Computed values

compound & system & method & remark & normal stress (at 27% strain) [GPa] & normal stress (at 36% strain) [GPa] \\
\hline
interstitial N at the Σ5 (210)[001] symmetric tilt grain boundary in fcc Cu & one N atom per 0.14 nm² of boundary, pulled along its normal at 0 K with the lateral lattice held, 30-site bicrystal 3.6 Å across at its narrowest with boundaries 12 Å apart, strain counted from the clean bicrystal's length, tension positive & r2SCAN meta-GGA & not fully relaxed; a rearranged structure's, as it has already given way in part & 11.9 & 11.2 \\